Compound	System	Method	Remark	Isotropic part of the nitrogen-14 hyperfine tensor [MHz]	Axial part b of the ¹⁴N hyperfine interaction (A∥ = a_iso + 2b) [MHz]	e²Qq/h (¹⁴N) [MHz]	Spin-up minus spin-down electron count in the atom's Voronoi cell [electrons]
beta-Si₃N₄	pair made of interstitial H and interstitial O (Hᵢ–Oᵢ), charge 0, spin 1/2, about C1 symmetry, nucleus: N with 3 Si at 1.75 to 1.77 Å, 2.16 Å from the atom with the most spin	DD-PBE0 on HSE06 geometries	this charge is never the stable one	19.7	17.5	-0.60	0.312